DFT results

- WTiSeTe3 (P3m1, trigonal): DFT-LDA volume 23.1 Å³ per atom
- Ba2AuSbSe4 (Pmmm, orthorhombic): GGA-PBEsol volume 30.0 Å³ per atom
- Fe2CoNi (P4/mmm): GGA-PBEsol volume 10.8 Å³ per atom
- Th3Tl5 (Cmcm), -0.5% biaxial strain in the (001) plane: r2SCAN meta-GGA volume 28.3 Å³ per atom